Simulation summary

When a Ga–Se defect pair (Ga(Si)–Se(Si)) in elemental silicon (ground-state configuration in each charge state) is calculated with HSE06 hybrid DFT, the isotropic elastic dipole in charge state +1 with the Fermi level at the VBM (positive for lattice expansion) is 5.0 eV.
When He in an interstitial position (He(i)) in aluminium arsenide (minimum-energy geometry along the jump path) is calculated with HSE06 hybrid DFT (remark: not checked against measurements), the isotropic elastic dipole in charge state 0 (positive for lattice expansion) is 1.8 eV.
When Re on Si's site in zinc-blende SiGe (F-43m) (an ordered alloy, in its lowest form at each charge) is calculated with HSE06 hybrid DFT (remark: not checked against measurements), the isotropic elastic dipole in charge state +1 with the Fermi level at the VBM (positive for lattice expansion) is 2.6 eV.
We ran DFT (PBEsol) on a substitutional Ir dopant (Ir(Fe)) in ferrite (elemental iron) (remark: the same calculation in RPBE missed its lab check) and found that its one third of the trace of the isotropic elastic dipole tensor, Tr(P)/3 (positive if the defect expands the lattice) is 8.5 eV.